Crystal	Symmetry	Case	Method	net atomic charge of Nb from Bader analysis, defect charge state +3 [e]	net atomic charge of Nb from Bader analysis, defect charge state +2 [e]	net atomic charge of Nb from Bader analysis, defect charge state +1 [e]	net atomic charge of Nb from Bader analysis, defect charge state 0 [e]
MgZnSe₂	P4̄m2, no. 115	Nb incorporated on the Mg sublattice (Nb_Mg), an ordered alloy	r2SCAN+rVV10	1.80	1.65	1.46	1.20